DFT results

an O vacancy with added Cl near the interface of amorphous HfO2 on monolayer WS2 (1.1 Å into the amorphous HfO2 from interface 1) was studied in HSE06+D3(BJ) (remark: one site in one model; the defect moves or rebonds away from this site; a lower structure may be missing; not checked against measurements), where its E_b relative to an isolated Cl atom (positive if bound), E_F at the valence-band maximum of monolayer WS₂ equals 1.69 eV, its energy released on binding a free Cl atom, Fermi level at the middle of the monolayer WS₂ band gap equals 2.73 eV and its binding energy (positive if bound) relative to a free Cl atom, Fermi level at the CBM of monolayer WS₂ equals 3.76 eV.